Calculated properties

According to DFT (LDA), rhombohedral TlSe3Cl (#160) has a ΔE_f of -0.07 eV/atom.
At the PET-OMat-S (machine-learned potential) level, orthorhombic Co2NbB4 (#71) shows a ΔE_f of -0.50 eV/atom.
According to r2SCAN+D3(BJ)-ATM, rhombohedral In2Zn3O6 (#160) has a ΔE_f of -1.66 eV/atom.
According to DFT (PBEsol), monoclinic Cd6STe5 (#12) has a ΔE_f of -0.29 eV/atom.